First-principles data

gaseous InBrI, name: bromoiodoindium
functional: r²SCAN-D4//ωB97X-D3(BJ)
remark: not checked against measurements
vertical ionization energy: 8.41 eV
adiabatic ionization energy: 7.70 eV
adiabatic electron affinity: 3.18 eV